formula, symmetry, system, method, result
Si₂GeSn, P3m1, under biaxial strain of -3% in the (101̄0) plane, GFN1-xTB (tight binding), total energy per atom referenced to zero strain 19.20 meV per atom; average in-plane stress (σxx + σyy)/2 (tensile > 0) -4.129 GPa
Tl₃TaS₄, I4̄3m, -, DFT-r2SCAN, ΔEf -0.84 eV atom⁻¹